DFT results

Within r²SCAN, Y7Fe4C9 (C2/m) is found to have a calculated bandgap of 0.00 eV.
Within r²SCAN, Zr3MnNi8 (R3m) is found to have a m(Mn) of 3.94 μ_B.
Within r²SCAN, Co24Pt5 (I-43m) is found to have a g(E_F) of 0.87 per eV per atom.
Na5AgAs2 (P63/mmc) was studied in r²SCAN+rVV10, where its electron effective mass m* equals 0.22 m_e.
Within r²SCAN, K3YSb2O6 (P-3m1) is found to have a r²SCAN bandgap excluding SOC of 3.22 eV.
Within r²SCAN+rVV10, Sm(HSeO3)(SeO3)·2H2O (P212121) (remark: 4f levels left out) is found to have a calculated E_g^dir of 4.96 eV.
Rb4OI2 (I4/mmm) was studied in r²SCAN+rVV10 shifted to the HSE06 gap, where its static refractive index n(0) equals 1.70, its ε_inf equals 2.89, its n(589 nm) equals 1.76, its long-wavelength Δn equals 0.027, its birefringence at 589 nm equals 0.024 and its direct absorption onset at α = 1 μm⁻¹ equals 2.62 eV.
Hf3Zr2Sn2 (C2/m) was studied in r²SCAN, where its Fermi-level DOS including spin-orbit effects equals 0.73 per eV per atom.